Simulation summary

| Formula | Space group | System | Method | Remark | Result |
|---|---|---|---|---|---|
| surface reaction of adsorbed NiCl₂ with adsorbed H, giving adsorbed NiCl and HCl, on the mixed Ni/Si-terminated (010) face of NiSi with axes ordered b < a < c | - | - | harmonic transition-state theory on RPBE//rev-vdW-DF2 | the surface itself rearranges | base-10 logarithm of the per-site forward rate constant in s⁻¹ at 200 °C and unit coverages 2.5; base-10 logarithm of the per-site forward rate constant in s⁻¹ at 300 °C and unit coverages 4.4; base-10 logarithm of the per-site forward rate constant in s⁻¹ at 400 °C and unit coverages 5.8; log10 of the backward rate constant in site⁻¹ s⁻¹ at 300 °C and unit coverages 11.0 |
| disilicon dinitride oxide | Cmc2₁, orthorhombic | nearest-neighbor B_Si–V_O pair, lowest-energy configuration for each charge state | r²SCAN | not checked against measurements | minimum eigenvalue of the elastic dipole tensor P(q = -1), electron chemical potential at the VBM (positive for a defect that expands the host) -5.1 eV; intermediate principal double-force moment of the defect (elastic dipole, positive = expansive), charge -1, Fermi level at the top of the valence band -3.5 eV; largest eigenvalue of the defect force-dipole tensor at charge -1, with the Fermi level at the valence band edge (positive when the defect expands the lattice) 3.3 eV |
| CH₃CH(CH₃)OH* decomposition to CH₃CH(CH₂)OH* and H* on the (110) face of molybdenum carrying 2.3 acetylacetonate groups per square nanometer | - | 1.75 nm² cell, acac: acetylacetonate | r²SCAN+rVV10//rev-vdW-DF2 | the same calculation in rev-vdW-DF2 missed its lab check on clean surfaces' barriers; the layer has a lower arrangement that the search missed | intrinsic activation energy of the surface step, from the adsorbed reactant 0.79 eV |
| amorphous In-Zn oxide (In:Zn = 2:1) | - | O atom (bonded to 3 In and 1 Zn; 3.69 Å from the defect) at interstitial H (charge -1; as H on metal; nearest metals In at 1.8 Å, In at 2.1 Å, In at 2.4 Å, Zn at 3.0 Å and Zn at 3.1 Å) | LAK on r²SCAN geometries | such values missed their lab check; a learned potential made the glass; usually not the lowest form at this charge | ¹⁷O NMR quadrupolar coupling parameter C_Q 3.86 MHz |
| copper | Fm3̄m, cubic | adsorbed I* on the (111) facet, step adsorption of I on unreconstructed Cu(557), A steps ({100} microfacets), 12.4 Å wide terraces, 1 I per 7.6 Å of step, binding to 2 Cu in the edge row, 2 at the step bottom and 1 in the terrace | GGA-PBEsol | converged only to about 0.04 eV | WF shift vs. the pristine surface -0.09 eV |
| unsupported orthorhombic GeO₂(110) film (α-PbO₂ type, Pbcn, 4 cation layers) | - | hkl in the 4.3 × 5.3 × 4.8 Å cell setting, 3 H₂O/33 Å² adsorbed on each face | r²SCAN+rVV10 | not checked against measurements | average bond length d_avg in cation layer 1 from the surface (mean of both sides of the slab) 1.889 Å; average bond length d_avg in cation layer 2 from the surface (mean of both sides of the slab) 1.890 Å |
| monoclinic hafnium dioxide | P2₁/c, monoclinic | nearest-neighbor Si_Hf–Cuᵢ pair, charge state +2, total spin 1/2, approximate point group C1 | PBEsol on HSE06 geometries | - | total spin population on the Cu atoms 0.53 electrons; total spin population on the Hf atoms 0.00 electrons; total spin population on the O atoms 0.47 electrons; total spin population on the Si atoms 0.00 electrons |
| Ga-Zn-O in the amorphous phase (Ga:Zn at. ratio 1:1) | - | O atom (bonded to 1 Ga and 2 Zn; to 1 Ga and 3 Zn without the defect; 3.07 Å from the defect) at an O vacancy (charge +2; the missing O was bonded to 1 Ga and 3 Zn; nearest metals Ga at 2.2 Å, Zn at 2.7 Å, Zn at 2.8 Å, Zn at 2.8 Å and Zn at 3.1 Å) | r²SCAN | not checked against measurements; a learned potential made the glass; includes a lasting rearrangement of the glass; without the cell's charged background, about 0.2 eV higher per unit of positive charge; with the core hole its sign may differ | initial-state O 1s binding energy relative to the average for oxygen in the defect-free film 0.01 eV; initial-state O 1s core-level binding energy shift relative to the same atom in the defect-free structure -0.07 eV |